Computed values

Task: estimate the r2SCAN result for SrCo12B6 (R-3m).
Answer: total magnetic moment per atom 0.54 μB/atom

Q: What does HSE06 give for CuGaBr4 (P-42c)?
A: The computed smallest valence-to-conduction band separation at the same k-point is 3.11 eV.

Q: What does PBEsol give for TlAuSe (Pmma)?
A: The total magnetic moment per atom is 0.00 μB/atom.

Q: What does r2SCAN give for EuYBrF4 (I4/mmm)?
A: The heat of formation is -3.92 eV/atom.

Task: estimate the r2SCAN+rVV10 result for K2RuBr6 (I4/mmm).
Answer: calculated density 4.12 g/cm3, decomposition energy (negative if stable) -47 meV/atom and crystal binding energy relative to isolated atoms 3.06 eV/atom

Q: What does HSE06 give for Tl2IBr (Fm-3m)?
A: The computed electronic band gap is 2.25 eV.

Q: What does r2SCAN give for BaCdSnTe4 (I-4)?
A: The heat of formation is -0.84 eV/atom.

Q: What does r2SCAN+U+rVV10 give for CaMnBr4 (Fdd2)?
A: The maximal altermagnetic spin-splitting energy is 0.19 eV, the average altermagnetic spin splitting is 0.032 eV and the E(lowest non-altermagnetic order) − E(lowest altermagnetic order) is 2.2 meV per magnetic atom.

Task: estimate the r2SCAN+U result for Fe2O3 (R3m).
Answer: maximum magnetic moment on an individual atom 4.03 Bohr magnetons, magnetization 0.00 T and lowest energy among non-FM spin configurations, referenced to FM -201 meV per magnetic atom
When Fe2O3 (cubic spinel, Fd-3m) is measured, the saturation magnetisation is 0.503 T (approximate, acicular particles). When Fe2O3 (α, corundum, R-3c) is measured, the ordered moment is 5 μB (for Fe).

Task: estimate the r2SCAN+rVV10 result for Ba2Ag2PdS4 (C2/m).
Answer: total magnetic moment per atom 0.00 μB/atom

Q: What does r2SCAN give for Ba2Be4Al2O9 (P3)?
A: The compression modulus is 146 GPa.

Q: What does r2SCAN+U give for Na2AgFe3O6 (R-3m) (remark: the magnetic order is undecided)?
A: The total magnetic moment per atom is 0.00 μB/atom.

Q: What does HSE06 give for Li2Mg(CO3)2 (P-1)?
A: The computed smallest valence-to-conduction band separation at the same k-point is 7.55 eV.

Task: estimate the PBEsol result for KLaCo4P4 (P4/mmm).
Answer: computed electronic band gap 0.00 eV

Q: What does r2SCAN+D4 give for PHF4 (Cmcm)?
A: The total magnetic moment per atom is 0.00 μB/atom.

Q: What does r2SCAN give for Ca4Gd3I17 (Cm)?
A: The average volume per atom is 47.4 Å^3/atom.